Simulation summary

We ran r2SCAN meta-GGA on an O atom (neighbours Ga at 1.78 Å (which has 3 O), Ga at 1.89 Å (6 O), Zn at 1.95 Å (4 O); 3.06 Å from the defect) at an O vacancy (charge +1; the missing O was bonded to 2 Ga and 1 Zn; nearest metals Ga at 1.7 Å, Ga at 1.8 Å, Zn at 2.0 Å, In at 3.7 Å and Zn at 3.8 Å) in amorphous InGaZnO₄ (remark: a learned potential made the glass; this form is never the stable one in HSE06) and found that its net s spin on the atom (in its PAW sphere) is 0.004 electrons and its net p spin on the atom (in its PAW sphere) is 0.047 electrons.